First-principles data

formula  symmetry  system  method  remark  average electron effective mass [m_e]
Sc₃InAlN₅  Cm, no. 8  on the lattice of Sc3GaAlN5  GGA-PBEsol  -  0.46
Pb₂ZrHfO₆  Pmm2, no. 25  +2% biaxial strain in the (001) plane, other dimensions held  r²SCAN  -  0.34
baddeleyite-type TaNO  -  -4.5% biaxial strain in the (001) plane  GGA-PBE  -  0.56
K3TaNb2O9  Cm  +3% biaxial strain in the (001) plane, other dimensions held  GGA-PBE  -  0.60
MgHgTe₂  P3m1, no. 156  -  WC  -  0.05
CdSn2ZnO4  P4mm  on the lattice of MgSn2ZnO4  PBE+D3(BJ)  -  0.37
NaBiO2  R-3m  -  GGA-PBE  -  0.34
Pb2ZrTiO6  I4mm  -  WC  doubtful  0.79
stannous oxide  Pmn2₁, no. 31  -  rev-vdW-DF2  -  0.34
Mg₄GeSiO₈  P3m1, no. 156  +1.6% uniaxial strain along [0001], other dimensions held  r²SCAN  doubtful: the differences between the cells may be largely numerical noise or rounding  0.43
KLiTe  P4/nmm, no. 129  +1.5% biaxial strain in the (001) plane  r2SCAN+D3(BJ)  -  0.27
Mg2GeSiO6  R3  +1% biaxial strain in the (0001) plane  GGA-PBE  -  0.39